DFT results

HfTaMoNb2C5 (Imm2)
functional: LAK
remark: doubtful: it includes the strain energy of another functional's geometry
mixing energy relative to HfTa2Nb2C5 and HfMo2Nb2C5 in the Imm2 structure: -4.453 meV atom⁻¹